reaction HCl* + O* → OH* + Cl* on Si-terminated hexagonal MoSi2(10-11); harmonic transition-state theory on rev-vdW-DF2 (remark: this method missed its lab check on barriers); log₁₀(k$_1$/s⁻¹), forward step, per site with θ = 1 for each adsorbed reactant, T = 200 °C 8.7; log₁₀(k$_1$/s⁻¹), forward step, per site with θ = 1 for each adsorbed reactant, T = 300 °C 9.1; log₁₀(k$_1$/s⁻¹), forward step, per site with θ = 1 for each adsorbed reactant, T = 400 °C 9.4; 300 °C reverse rate constant per site at unit coverages, log10(k/s⁻¹) 1.1
the reaction H2O* → OH* + H* on Ir(211); harmonic transition-state theory on rev-vdW-DF2 (remark: this method missed its lab check on barriers); log₁₀ of the forward rate constant k$_f$ (s⁻¹) at 200 °C 7.1; log₁₀ of the forward rate constant k$_f$ (s⁻¹) at 300 °C 8.0; log₁₀ of the forward rate constant k$_f$ (s⁻¹) at 400 °C 8.5; 300 °C reverse rate constant per site at unit coverages, log10(k/s⁻¹) 2.0; log10 of the reaction probability per gas-surface collision at 300 °C -1.0
the reaction Ta(N(CH3)2)2* + H* → Ta(N(CH3)2)* + HN(CH3)2* on Si-terminated TaSi2(10-12); harmonic transition-state theory on RPBE//rev-vdW-DF2; log₁₀(k$_1$/s⁻¹), forward step, per site with θ = 1 for each adsorbed reactant, T = 200 °C 2.6; log₁₀(k$_1$/s⁻¹), forward step, per site with θ = 1 for each adsorbed reactant, T = 300 °C 4.6; log₁₀(k$_1$/s⁻¹), forward step, per site with θ = 1 for each adsorbed reactant, T = 400 °C 6.0; 300 °C reverse rate constant per site at unit coverages, log10(k/s⁻¹) 5.1
the reaction SiHF* → SiH* + F* on Si-terminated Mo5Si3(110); harmonic transition-state theory on rev-vdW-DF2 (remark: this method missed its lab check on barriers); log₁₀ of the forward rate constant k$_f$ (s⁻¹) at 200 °C 3.8; log₁₀ of the forward rate constant k$_f$ (s⁻¹) at 300 °C 5.3; log₁₀ of the forward rate constant k$_f$ (s⁻¹) at 400 °C 6.3; 300 °C reverse rate constant per site at unit coverages, log10(k/s⁻¹) 8.0
the reaction Al(CH3)3* → Al(CH3)2* + CH3* on Al-terminated θ-CuAl2(001) precovered with 1.6 hfac per nm², 1.83 nm² cell, hfac: hexafluoroacetylacetonate; harmonic transition-state theory on rev-vdW-DF2 (remark: this method missed its lab check on clean surfaces' barriers; the surface itself rearranges; the barrier may be far too high, as the path may not begin at the reactant's lowest pose; the layer rearranges into a higher form than its reference, and a lower one may exist; may be too fast, as any rise to the separated fragments isn't counted); log₁₀ of the forward rate constant k$_f$ (s⁻¹) at 200 °C 7.8; log₁₀ of the forward rate constant k$_f$ (s⁻¹) at 300 °C 8.4; log₁₀ of the forward rate constant k$_f$ (s⁻¹) at 400 °C 8.8
loss of one B atom from adsorbed BNB to the Ru(10$\bar{1}$5) surface, leaving BN* and B*; harmonic transition-state theory on RPBE//rev-vdW-DF2; log₁₀ of the forward rate constant k$_f$ (s⁻¹) at 200 °C 0.5; log₁₀ of the forward rate constant k$_f$ (s⁻¹) at 300 °C 2.7; log₁₀ of the forward rate constant k$_f$ (s⁻¹) at 400 °C 4.3; 300 °C reverse rate constant per site at unit coverages, log10(k/s⁻¹) 0.2
reaction cyclo[CH(Si)CHCHCHCH]* → (Cp)* + Si* on Si-terminated CoSi2(111); harmonic transition-state theory on rev-vdW-DF2 (remark: this method missed its lab check on barriers); log₁₀ of the forward rate constant k$_f$ (s⁻¹) at 200 °C 6.6; log₁₀ of the forward rate constant k$_f$ (s⁻¹) at 300 °C 7.6; log₁₀ of the forward rate constant k$_f$ (s⁻¹) at 400 °C 8.4; 300 °C reverse rate constant per site at unit coverages, log10(k/s⁻¹) 9.6
reaction Rh(acac)(cod)* → Rh(cyclo[CH2CH2CHCHCH2CHCHCH])(acac)* + H* on Rh(111) precovered with 5.1 H per nm², 1.57 nm² cell, acac: acetylacetonate, cod: 1,5-cyclooctadiene; harmonic transition-state theory on RPBE//rev-vdW-DF2 (remark: may be too fast, as any rise to the separated fragments isn't counted; the reactant is unbound in this method, so this means little); log₁₀ of the forward rate constant k$_f$ (s⁻¹) at 200 °C 1.8; log₁₀ of the forward rate constant k$_f$ (s⁻¹) at 300 °C 3.7; log₁₀ of the forward rate constant k$_f$ (s⁻¹) at 400 °C 5.1
reaction H2* → 2 H* on Si-terminated MnP-type RhSi(011) (axes b < a < c); harmonic transition-state theory on rev-vdW-DF2 (remark: this method missed its lab check on barriers; DFT didn't follow the whole path); log₁₀ of the forward rate constant k$_f$ (s⁻¹) at 200 °C 8.6; log₁₀ of the forward rate constant k$_f$ (s⁻¹) at 300 °C 8.8; log₁₀ of the forward rate constant k$_f$ (s⁻¹) at 400 °C 9.0; 300 °C reverse rate constant per site at unit coverages, log10(k/s⁻¹) 7.7; log10 of the reaction probability per gas-surface collision at 300 °C -2.9
bond scission in adsorbed SiHOC(CH$_3$)(CHC(CH$_3$)(O)) yielding the adsorbates SiOC(CH$_3$)(CHC(CH$_3$)(O)) and H on the Si-terminated (011) facet of IrSi (cell edges b < a < c); harmonic transition-state theory on optB88-vdW//rev-vdW-DF2 (remark: the same calculation in rev-vdW-DF2 missed its lab check on barriers); log₁₀ of the forward rate constant k$_f$ (s⁻¹) at 200 °C 5.0; log₁₀ of the forward rate constant k$_f$ (s⁻¹) at 300 °C 6.4; log₁₀ of the forward rate constant k$_f$ (s⁻¹) at 400 °C 7.5; 300 °C reverse rate constant per site at unit coverages, log10(k/s⁻¹) 10.3
Br atom transfer from adsorbed AlHBr$_2$ to the Al-terminated Al$_3$Ti(110) surface, leaving AlHBr*; harmonic transition-state theory on optB88-vdW//rev-vdW-DF2 (remark: the same calculation in rev-vdW-DF2 missed its lab check on barriers); log₁₀ of the forward rate constant k$_f$ (s⁻¹) at 200 °C 9.9; log₁₀ of the forward rate constant k$_f$ (s⁻¹) at 300 °C 10.3; log₁₀ of the forward rate constant k$_f$ (s⁻¹) at 400 °C 10.7; 300 °C reverse rate constant per site at unit coverages, log10(k/s⁻¹) 12.5; log10 of the reaction probability per gas-surface collision at 300 °C 0.0
HCl(ads) + O(ads) → OH(ads) + Cl(ads) on Si-terminated tetragonal WSi$_2$(112); harmonic transition-state theory on RPBE//rev-vdW-DF2 (remark: the surface itself rearranges; a lower minimum lies just before the saddle); log₁₀(k$_1$/s⁻¹), forward step, per site with θ = 1 for each adsorbed reactant, T = 200 °C 10.6; log₁₀(k$_1$/s⁻¹), forward step, per site with θ = 1 for each adsorbed reactant, T = 300 °C 10.7; log₁₀(k$_1$/s⁻¹), forward step, per site with θ = 1 for each adsorbed reactant, T = 400 °C 10.8
surface reaction H$_2$O(ads) + I(ads) → HI(ads) + OH(ads) on Al/Sc-terminated Al$_3$Sc(111); harmonic transition-state theory on r²SCAN+rVV10//rev-vdW-DF2 (remark: the same calculation in rev-vdW-DF2 missed its lab check on barriers); log₁₀(k$_1$/s⁻¹), forward step, per site with θ = 1 for each adsorbed reactant, T = 200 °C 1.5; log₁₀(k$_1$/s⁻¹), forward step, per site with θ = 1 for each adsorbed reactant, T = 300 °C 3.1; log₁₀(k$_1$/s⁻¹), forward step, per site with θ = 1 for each adsorbed reactant, T = 400 °C 4.2; 300 °C reverse rate constant per site at unit coverages, log10(k/s⁻¹) 9.1
reaction Al(CH3)3* → Al(CH3)2* + CH3* on Al/Ni-terminated NiAl(110) precovered with 2.4 acac per nm², 1.64 nm² cell, acac: acetylacetonate; harmonic transition-state theory on rev-vdW-DF2 (remark: this method missed its lab check on clean surfaces' barriers; may be too fast, as any rise to the separated fragments isn't counted); log₁₀ of the forward rate constant k$_f$ (s⁻¹) at 200 °C 10.8; log₁₀ of the forward rate constant k$_f$ (s⁻¹) at 300 °C 11.2; log₁₀ of the forward rate constant k$_f$ (s⁻¹) at 400 °C 11.5; log₁₀ of the reaction probability per gas-surface collision at 300 °C, without blocking by the layer -3.6
Ti(CH$_3$)* → Ti(CH$_2$)* + H* on N/Ti-terminated TiN(100); harmonic transition-state theory on r²SCAN+rVV10//rev-vdW-DF2 (remark: the same calculation in rev-vdW-DF2 missed its lab check on barriers; the program warned about an electronic state; the barrier may be too low, as DFT didn't follow the whole path); log₁₀ of the forward rate constant k$_f$ (s⁻¹) at 200 °C 6.1; log₁₀ of the forward rate constant k$_f$ (s⁻¹) at 300 °C 7.4; log₁₀ of the forward rate constant k$_f$ (s⁻¹) at 400 °C 8.4; 300 °C reverse rate constant per site at unit coverages, log10(k/s⁻¹) 13.1
the reaction Ta(HF)N* → TaN* + HF* on N-terminated ε-TaN(10-11); harmonic transition-state theory on optB88-vdW//rev-vdW-DF2 (remark: the same calculation in rev-vdW-DF2 missed its lab check on barriers; a reactant or product has no intact minimum); log₁₀ of the forward rate constant k$_f$ (s⁻¹) at 200 °C 9.4; log₁₀ of the forward rate constant k$_f$ (s⁻¹) at 300 °C 10.1; log₁₀ of the forward rate constant k$_f$ (s⁻¹) at 400 °C 10.6